{"compound": "LaMnCo2", "space_group": "R-3m", "method": "r2SCAN with spin–orbit coupling", "MAE/V [MJ/m³]": 1.46, "MAE [meV per magnetic atom]": 0.24}
{"compound": "MnNiRhPt", "space_group": "Pmmm", "method": "r2SCAN with spin–orbit coupling", "MAE/V [MJ/m³]": 1.41, "MAE [meV per magnetic atom]": 0.24, "μ₀H_a [T]": 13, "magnetic hardness parameter √(K/(μ₀M_s²))": 4.73, "theoretical (BH)_max [kJ/m³]": 16}
{"compound": "CoZn3", "space_group": "I4/mmm", "method": "r2SCAN with spin–orbit coupling", "MAE/V [MJ/m³]": -0.40, "MAE [meV per magnetic atom]": -0.13}
{"compound": "Co3Ge2", "space_group": "P-6m2", "method": "r2SCAN with spin–orbit coupling", "MAE/V [MJ/m³]": 0.46, "MAE [meV per magnetic atom]": 0.092}
{"compound": "Pd14AgAu", "space_group": "Amm2", "method": "r2SCAN with spin–orbit coupling", "MAE/V [MJ/m³]": 0.066, "MAE [meV per magnetic atom]": 0.0072}
{"compound": "NbV2Au2", "space_group": "I4/mmm", "method": "r2SCAN with spin–orbit coupling", "MAE/V [MJ/m³]": 3.12, "MAE [meV per magnetic atom]": 0.79}
{"compound": "TiCrGe", "space_group": "Pnma", "method": "r2SCAN with spin–orbit coupling", "MAE/V [MJ/m³]": 0.030, "MAE [meV per magnetic atom]": 0.0086}
{"compound": "HfVF6", "space_group": "C2/m", "method": "r2SCAN with spin–orbit coupling", "MAE/V [MJ/m³]": 0.0057, "MAE [meV per magnetic atom]": 0.0047}
{"compound": "TaNi12Ga3", "space_group": "P4/mmm", "method": "r2SCAN with spin–orbit coupling", "MAE/V [MJ/m³]": 0.18, "MAE [meV per magnetic atom]": 0.041}
{"compound": "NiRh4CuIn2", "space_group": "P4/mmm", "method": "r2SCAN with spin–orbit coupling", "MAE/V [MJ/m³]": -0.35, "MAE [meV per magnetic atom]": -0.26}
{"compound": "FeCoAlSi", "space_group": "F-43m", "method": "r2SCAN with spin–orbit coupling", "MAE/V [MJ/m³]": 0.18, "MAE [meV per magnetic atom]": 0.047}
{"compound": "CsPbVBr6", "space_group": "C2", "method": "r2SCAN with spin–orbit coupling", "MAE/V [MJ/m³]": 0.0052, "MAE [meV per magnetic atom]": 0.011}
{"compound": "Zr6Mn2Pt", "space_group": "Immm", "method": "r2SCAN with spin–orbit coupling", "MAE/V [MJ/m³]": 0.047, "MAE [meV per magnetic atom]": 0.026}
{"compound": "Zr2CoNi6", "space_group": "C2/m", "method": "r2SCAN with spin–orbit coupling", "MAE/V [MJ/m³]": 0.096, "MAE [meV per magnetic atom]": 0.068, "μ₀H_a [T]": 1.0, "magnetic hardness parameter √(K/(μ₀M_s²))": 1.48, "theoretical (BH)_max [kJ/m³]": 11}
{"compound": "LaPt2", "space_group": "P6/mmm", "method": "r2SCAN with spin–orbit coupling", "MAE/V [MJ/m³]": 1.24, "MAE [meV per magnetic atom]": 0.27, "total spin magnetisation (μ₀M_spin) [T]": 0.05}
{"compound": "V2Te", "space_group": "P4/nmm", "method": "r2SCAN with spin–orbit coupling", "MAE/V [MJ/m³]": -1.13, "MAE [meV per magnetic atom]": -0.19}
{"compound": "CrIrF6", "space_group": "R-3", "method": "r2SCAN with spin–orbit coupling", "MAE/V [MJ/m³]": 0.40, "MAE [meV per magnetic atom]": 0.24, "μ₀H_a [T]": 2.7, "magnetic hardness parameter √(K/(μ₀M_s²))": 1.92, "theoretical (BH)_max [kJ/m³]": 27}
{"compound": "LaHf2Fe9", "space_group": "R-3m", "method": "r2SCAN with spin–orbit coupling", "MAE/V [MJ/m³]": 1.90, "MAE [meV per magnetic atom]": 0.24, "μ₀H_a [T]": 3.9, "magnetic hardness parameter √(K/(μ₀M_s²))": 1.27, "theoretical (BH)_max [kJ/m³]": 296}
{"compound": "MnPd6Cu", "space_group": "P4/mmm", "method": "r2SCAN with spin–orbit coupling", "MAE/V [MJ/m³]": -0.18, "MAE [meV per magnetic atom]": -0.13}
{"compound": "HfNb3Co8", "space_group": "P3m1", "method": "r2SCAN with spin–orbit coupling", "MAE/V [MJ/m³]": -0.29, "MAE [meV per magnetic atom]": -0.036}
{"compound": "FeNiSi2", "space_group": "Cm", "method": "r2SCAN with spin–orbit coupling", "MAE/V [MJ/m³]": 0.083, "MAE [meV per magnetic atom]": 0.023}
{"compound": "CrCoNi", "space_group": "Imm2", "method": "r2SCAN with spin–orbit coupling", "MAE/V [MJ/m³]": 0.34, "MAE [meV per magnetic atom]": 0.036}
{"compound": "VCr2Mn", "space_group": "Immm", "method": "r2SCAN with spin–orbit coupling", "MAE/V [MJ/m³]": 0.14, "MAE [meV per magnetic atom]": 0.011}
{"compound": "CoRh3", "space_group": "Imm2", "method": "r2SCAN with spin–orbit coupling", "MAE/V [MJ/m³]": 0.13, "MAE [meV per magnetic atom]": 0.042}
{"compound": "CaFeB", "space_group": "P4/nmm", "method": "r2SCAN with spin–orbit coupling", "MAE/V [MJ/m³]": -0.17, "MAE [meV per magnetic atom]": -0.054}
{"compound": "Co5Ru", "space_group": "Amm2", "method": "r2SCAN with spin–orbit coupling", "MAE/V [MJ/m³]": 0.13, "MAE [meV per magnetic atom]": 0.011}
{"compound": "FeRh5Al4", "space_group": "P4/mmm", "method": "r2SCAN with spin–orbit coupling", "MAE/V [MJ/m³]": -0.24, "MAE [meV per magnetic atom]": -0.20}
{"compound": "Co2ZnGa5", "space_group": "P42/m", "method": "r2SCAN with spin–orbit coupling", "MAE/V [MJ/m³]": -0.10, "MAE [meV per magnetic atom]": -0.040}
{"compound": "Fe4Al3Si", "space_group": "P4/mmm", "method": "r2SCAN with spin–orbit coupling", "MAE/V [MJ/m³]": 0.23, "MAE [meV per magnetic atom]": 0.067}
{"compound": "Ti3FeCo2", "space_group": "P-3m1", "method": "r2SCAN with spin–orbit coupling", "MAE/V [MJ/m³]": 0.019, "MAE [meV per magnetic atom]": 0.0031, "μ₀H_a [T]": 0.18, "magnetic hardness parameter √(K/(μ₀M_s²))": 0.57, "theoretical (BH)_max [kJ/m³]": 14}
{"compound": "Cs2LiVF6", "space_group": "C2/m", "method": "r2SCAN with spin–orbit coupling", "MAE/V [MJ/m³]": 0.028, "MAE [meV per magnetic atom]": 0.030}
{"compound": "CrFe2GaN", "space_group": "C2/m", "method": "r2SCAN with spin–orbit coupling", "MAE/V [MJ/m³]": 0.59, "MAE [meV per magnetic atom]": 0.072}